DFT results

According to DFT-LDA, orthorhombic Sc2In2GaN5 (scandium indium gallium nitride) (Immm, No. 71) has a computed direct gap Eg,dir of 0.961 eV.

According to HISS+SOC, the (100) surface of LaCoN3 (P-1) (16.2 Å film) has a computed direct gap Eg,dir of 1.966 eV.

At the r2SCAN+rVV10 level, a sheet of Mo3S2SeTe3 (Cm) (1 layer) shows a computed direct gap Eg,dir of 1.448 eV.

According to HSE06 hybrid DFT, orthorhombic As2 Ga5 P3 (010) (Imm2, No. 44) (t_film = 9.8 Å) has a computed direct gap Eg,dir of 2.283 eV. In the lab, GaP0.6As0.4 (alloy, F-43m) shows a smallest direct gap of 2.16 eV (polycrystal, 1e+17 carriers per cm³, 300 K, electroreflectance).

At the r2SCAN meta-GGA level, monoclinic Ge2 Si1 Sn3 (010) (Cm, No. 8) (4.3-Å-thick slab passivated with hydrogen) shows a computed direct gap Eg,dir of 2.181 eV.

According to GAM, the (010) surface of orthorhombic K3Na2I5 (potassium sodium iodide) (Immm, No. 71) (t_film = 3.4 Å) has a computed direct gap Eg,dir of 3.544 eV.

According to rVV10, a two-dimensional structure of monoclinic At2 Br1 (C2, No. 5) (3-layer stack) has a computed direct gap Eg,dir of 0.747 eV.

According to WC, the (100) surface of triclinic InAlSe2 (indium aluminum selenide) (P-1, No. 2) (t_film = 14.8 Å) has a computed direct gap Eg,dir of 1.311 eV.

According to HSEsol, post-perovskite CaSnO3 (110) (t_film = 12.0 Å) has a computed direct gap Eg,dir of 3.187 eV.

According to HSE06 hybrid DFT, cubic TiRuFeGe (titanium ruthenium iron germanide) (F-43m, No. 216) has a computed direct gap Eg,dir of 1.492 eV.

According to DFT (PBEsol), the (11-20) surface of CuHfNS (R-3m) (9.0 Å film) has a computed direct gap Eg,dir of 0.854 eV.

At the HSE06 hybrid DFT level, the (001) surface of cubic YGaF6 (yttrium gallium fluoride) (Fm-3m, No. 225) (t_film = 8.1 Å) shows a computed direct gap Eg,dir of 7.520 eV.

At the r2SCAN meta-GGA level, the (001) surface of monoclinic Mg3MoN4 (magnesium molybdenum nitride) (C2/m, No. 12) (t_film = 12.1 Å) shows a computed direct gap Eg,dir of 2.296 eV.

According to HSE06 hybrid DFT, the (100) surface of Bi2Se3 (P21/m) (7.2 Å film) has a computed direct gap Eg,dir of 1.756 eV. When bulk Bi2Se3 (tetradymite, R-3m) is measured, the band gap is 0.27 eV (298 K).

At the rev-vdW-DF2 level, monoclinic Hf2 S3 Te1 (C2/m, No. 12) (remark: doubtful: the gap is so narrow that the bands may be crossed or inverted) shows a computed direct gap Eg,dir of 0.206 eV.

At the HSE06 hybrid DFT level, the (11-20) surface of rhombohedral ZnSe (zinc selenide) (R3m, No. 160) (t_film = 6.0 Å) shows a computed direct gap Eg,dir of 3.163 eV. As measured, bulk ZnSe (cubic, F-43m) has a band gap of 2.67 eV (300 K).